Ba2ZnO3 (space group C2/c, No. 15) / r2SCAN meta-GGA / m_e* 0.42 m_e
Sr3CaRu2O9 (space group P21/c) / HSE06 hybrid DFT / calculated minimum direct band gap 2.64 eV
HoInSnCl6 (space group P312, No. 149) / HSE06 hybrid DFT (remark: 4f levels left out) / calculated minimum direct band gap 4.08 eV / calculated band gap with SOC 3.88 eV / calculated direct band gap with SOC 4.02 eV
K2ThNpO6 (space group Fm-3m, No. 225) / r2SCAN meta-GGA / first-neighbor distance r(Np–O) 2.07 Å / first-neighbor distance r(Th–O) 2.30 Å / first-neighbor distance r(K–O) 3.09 Å
FeCo5Zn2B2 (space group P4/mbm, No. 127) / r2SCAN meta-GGA / resistivity–mean free path product along the worst axis 35.1 ×10⁻¹⁶ Ω m²
Y5Zn2Se2 (space group Cmce, No. 64) / r2SCAN meta-GGA / V/N 24.3 A^3/atom
Ba4Se2IBr (space group P2/m, No. 10) / r2SCAN+rVV10 / calculated band gap with SOC 0.00 eV
CaNi2Al2 (space group P4/nmm, No. 129) / r2SCAN meta-GGA / volume-normalised absorption cross-section of a small spherical particle in water over 400–700 nm 24 μm²/μm³ / volume-normalised absorption cross-section of a small spherical particle in water over 700–1350 nm 4.8 μm²/μm³
ScSbO3 (space group C2/c, No. 15) / r2SCAN meta-GGA / convex hull distance ΔE_hull 74 meV atom⁻¹ / crystal binding energy relative to isolated atoms 5.58 eV atom⁻¹ / ρ_calc 5.12 g/cm^3 / heat of formation with spin-orbit effects included -2.551 eV atom⁻¹
MnRuAs6 (space group C2/m) / r2SCAN meta-GGA / magnetization M 0.38 μB/atom
La3SeS2 (space group P-3m1, No. 164) / r2SCAN+rVV10 / imaginary part of the dielectric constant due to interband transitions at 0.5 eV 23 / imaginary part of the dielectric constant due to interband transitions at 0.75 eV 8.4 / imaginary part of the dielectric constant due to interband transitions at 1 eV 4.5 / imaginary part of the dielectric constant due to interband transitions at 1.25 eV 2.8 / imaginary part of the dielectric constant due to interband transitions at 1.5 eV 2.3 / imaginary part of the dielectric constant due to interband transitions at 2 eV 1.8
Zn2In2Ga3 (space group C2/m, No. 12) / r2SCAN meta-GGA / average Bader volume of Zn 16.7 Å3 / average Bader volume of In 22.9 Å3 / average Bader volume of Ga 19.0 Å3
Sr4Ni3Bi8 (space group P-4m2, No. 115) / r2SCAN+rVV10 / density of states at the Fermi level with spin-orbit coupling 0.66 per eV per atom
NdAuIn (space group P-62m, No. 189) / r2SCAN meta-GGA / number of 5p electrons per indium atom in filled states 2.3 / mean energy of the filled indium 5p states measured from the Fermi level -2.53 eV
SrMgNiF6 (space group P-31c, No. 163) / r2SCAN+U / elastic stiffness constant C11 123 GPa / elastic stiffness constant C12 61.8 GPa / elastic stiffness constant C13 58.1 GPa / elastic stiffness constant C33 92.1 GPa / elastic stiffness constant C44 42.2 GPa / elastic stiffness constant C15 14.1 GPa
D023 Cu3Zn (space group I4/mmm, No. 139) / r2SCAN meta-GGA / resistivity–mean free path product along the worst axis 10.7 ×10⁻¹⁶ Ω m²
Li2CrV(P2O7)2 (space group P1, No. 1) / r2SCAN+U / valence-band hole effective mass at an angle of 2° to a 5.0 m_e
Sc2TaFe (space group Imm2, No. 44) / r2SCAN meta-GGA / V/N 18.4 A^3/atom
Ca4SnBi2 (space group C2/m, No. 12) / r2SCAN+rVV10 / Ca 3d partial density of states at the Fermi level per eV per Ca atom 0.001 / Sn 5s partial density of states at the Fermi level per eV per Sn atom 0.00 / Sn 5p partial density of states at the Fermi level per eV per Sn atom 0.002 / Bi 6s partial density of states at the Fermi level per eV per Bi atom 0.00 / Bi 6p partial density of states at the Fermi level per eV per Bi atom 0.002
Ba2FeO4 (space group I4/mmm, No. 139) / r2SCAN+U / imaginary part of the dielectric constant due to interband transitions at 0.5 eV 3.8 / imaginary part of the dielectric constant due to interband transitions at 0.75 eV 3.3 / imaginary part of the dielectric constant due to interband transitions at 1 eV 0.90 / imaginary part of the dielectric constant due to interband transitions at 1.25 eV 0.56 / imaginary part of the dielectric constant due to interband transitions at 1.5 eV 0.69 / imaginary part of the dielectric constant due to interband transitions at 2 eV 2.4
La5Pd2Ge2 (space group Cmce, No. 64) / r2SCAN meta-GGA / La 5d partial density of states at the Fermi level per eV per La atom 1.02 / La 4f partial density of states at the Fermi level per eV per La atom 0.10 / Pd 4d partial density of states at the Fermi level per eV per Pd atom 0.13 / Ge 4s partial density of states at the Fermi level per eV per Ge atom 0.038 / Ge 4p partial density of states at the Fermi level per eV per Ge atom 0.34
LuAg2ScO4 (space group P-3m1) / r2SCAN meta-GGA / average Bader volume of Ag 21.3 Å3 / average Bader volume of Lu 11.5 Å3 / average Bader volume of Sc 8.7 Å3 / average Bader volume of O 13.6 Å3
CaPb2TeO6 (space group P21/c, No. 14) / r2SCAN meta-GGA / principal component of the electric field gradient at the calcium site -1.88 ×10²¹ V/m² / EFG asymmetry parameter η at the Ca site 0.34 / Ca quadrupolar coupling magnitude 1.85 MHz / position of the highest-frequency peak in the calcium NQR spectrum 0.393 MHz / principal component of the electric field gradient at the lead site -12.3 ×10²¹ V/m² / EFG asymmetry parameter η at the Pb site 0.62
MnV3O9 (space group C2/c, No. 15) / r2SCAN+U / principal component of the electric field gradient at the manganese site -2.77 ×10²¹ V/m² / EFG asymmetry parameter η at the Mn site 0.48 / Mn quadrupolar coupling magnitude 22.1 MHz / position of the highest-frequency peak in the manganese NQR spectrum 6.37 MHz
InIr2Te3 (space group P-3m1) / r2SCAN+rVV10 / formation enthalpy -0.23 eV atom⁻¹
SmMn4Al8 (space group I4/mmm, No. 139) / r2SCAN meta-GGA / highest spin magnetic moment μ_spin in any atom-centred sphere with 4f moments left out 2.81 μ_B / altermagnetic stabilisation energy, min E_other − min E_AM -61 meV per magnetic atom
NaMnVS3 (space group P-1, No. 2) / HSE06 hybrid DFT / calculated minimum direct band gap 1.10 eV
Ag(C8H6ON4S)(PF6) (space group Cm, No. 8) / r2SCAN+rVV10 / number of 4d electrons per silver atom in filled states 9.9 / silver 4d band centre (filled states only, valence band top at zero) -2.11 eV / number of 2p electrons per carbon atom in filled states 2.4 / carbon 2p band centre (filled states only, valence band top at zero) -6.13 eV / number of 3p electrons per phosphorus atom in filled states 0.8 / phosphorus 3p band centre (filled states only, valence band top at zero) -8.88 eV
Rh2AgB (space group P-3m1) / r2SCAN meta-GGA / average Bader volume of Rh 15.1 Å3 / average Bader volume of Ag 16.9 Å3 / average Bader volume of B 5.8 Å3
K2CuCr2O8·2H2O (space group P-1, No. 2) / HSE06 hybrid DFT / calculated energy band gap 3.81 eV
Ba4GaSb (space group Pnma) / r2SCAN meta-GGA / electronic density of states at the Fermi level N(E_F) 0.10 per eV per atom
Rh4Zn3Ga (space group I4/mmm, No. 139) / r2SCAN meta-GGA / formation enthalpy -0.57 eV atom⁻¹